DFT results

rhombohedral CrFeO3 (R32) was studied in PBE, where its E_form equals -1.58 eV per atom. orthorhombic Co3Pd (Imm2) (spins ferromagnetic) was studied in PBE, where its E_form equals 0.07 eV per atom. monoclinic Ti5VC6 (C2/m) was studied in r2SCAN, where its E_form equals -0.96 eV per atom. monoclinic Li2InGaO4 (P2/m) was studied in PBEsol, where its E_form equals -1.91 eV per atom. delafossite CuScO2 (R-3m) was studied in PBEsol, where its E_form equals -2.41 eV per atom. Within rev-vdW-DF2, monoclinic NbVN2 (Cm) (remark: doubtful: it includes the strain energy of another functional's geometry) is found to have an E_form of -1.37 eV per atom. Within PBEsol, rhombohedral TaNb3CO3 (R3m) (remark: doubtful: it includes the strain energy of another functional's geometry) is found to have an E_form of -1.40 eV per atom. monoclinic GST-225 (Cm) was studied in r2SCAN (remark: doubtful: it includes the strain energy of another functional's geometry), where its E_form equals -0.04 eV per atom. In experiments on Ge2Sb2Te5 (layered tetradymite-like, P-3m1), the formation enthalpy is -96.16 kJ/mol (298 K, silver-saturated, extrapolated from 455-505 K, EMF of galvanic cells). rhombohedral TiSi3O8 (R3m) was studied in PBEsol (remark: doubtful: it includes the strain energy of another functional's geometry), where its E_form equals -2.88 eV per atom. cubic RuNi2Ge (Fm-3m) was studied in PBE, where its E_form equals 0.09 eV per atom. Within PBEsol, Co2PtAl2 (I4/mmm) (remark: doubtful: it includes the strain energy of another functional's geometry) is found to have an E_form of -0.50 eV per atom. rhombohedral In4GaAs5 (R3m) was studied in LDA (remark: doubtful: it includes the strain energy of another functional's geometry), where its E_form equals -0.20 eV per atom. Within SCAN, orthorhombic Hg4SSeTe2 (Pmm2) (remark: doubtful: it includes the strain energy of another functional's geometry) is found to have an E_form of -0.01 eV per atom. orthorhombic Mg4HfTiS8 (P2221) was studied in MACE-MPA-0+D3(BJ) (machine-learned potential), where its E_form equals -1.50 eV per atom. Within r2SCAN, hexagonal disodium oxide (P63/mmc) is found to have an E_form of -1.21 eV per atom. As measured, Na2O (anti-fluorite, Fm-3m) has a formation enthalpy of -99.4 kcal/mol, or -1.44 eV/atom (298 K). tetragonal TiCrRu2N2 (P4mm) was studied in LDA, where its E_form equals -0.06 eV per atom. GaAl5N3P3 (P3m1) was studied in MACE-MPA-0 (machine-learned potential), where its E_form equals -0.76 eV per atom. Within PBE, LaFe4Ni5In2 (P4/mbm) is found to have an E_form of -0.09 eV per atom. InGaAlP3 (P3m1) was studied in r²SCAN+rVV10 (remark: doubtful: it includes the strain energy of another functional's geometry), where its E_form equals -0.49 eV per atom. Within PW91, trigonal WSiC2 (P3m1) is found to have an E_form of 0.18 eV per atom. Within PET-OMat-S (machine-learned potential), In8Sb5As3 (Pm) is found to have an E_form of -0.15 eV per atom. trigonal Cd2STe (P3m1) (P3m1 order with 12% unlike pairs) was studied in PET-MAD-S 1.6 (machine-learned potential), where its E_form equals -0.66 eV per atom. Within PBE+U, Cd3CoNiO6 (R-3c) is found to have an E_form of -1.15 eV per atom. orthorhombic AuNi3 (Pmmm) was studied in PET-OMat-S (machine-learned potential), where its E_form equals 0.08 eV per atom.